Computed values

Q: What does r2SCAN+rVV10//rev-vdW-DF2 give for scission of surface-bound CH2NH into surface-bound CH2 and NH on Rh(111) (remark: the same calculation in rev-vdW-DF2 missed its lab check; the slab's lower magnetic state isn't used)?
A: The activation barrier from the adsorbed reactant is 1.36 eV and the energy of the transition state relative to the gas-phase reactant is -0.60 eV.

Task: estimate the rev-vdW-DF2//r2SCAN+rVV10 result for the reaction O-H* + Hf(NMe2)4 → O-Hf(NMe2)3* + HNMe2 (Hf(NMe2)4 = tetrakis(dimethylamido)hafnium) at a full inhibitor layer of butanethiol (bound by BuSH + OH* → C4H9S* + H2O; 3.3 per nm²), less one molecule per cell, on amorphous HfO2 with 6.7 OH per nm² (1.19 nm² cell) (remark: not checked against measurements; an unconfirmed saddle; one patch of a glass that a learned potential made).
Answer: transition-state energy (relative to the separated reactants) -0.80 eV and shift of the transition-state energy by the inhibitor (inhibited less uninhibited surface, each at its best site) 0.87 eV

Q: What does DFT (PBEsol) give for an SnS-type monolayer of SnTe (at +4% biaxial strain, relaxed from a polar start) (remark: not checked against measurements)?
A: The calculated band gap is 0.87 eV.

Q: What does ωB97X-D3(BJ) give for gaseous MoS (name: molybdenum monosulfide)?
A: The zero-point energy is 0.032 eV and the harmonic wavenumber is 522 cm-1.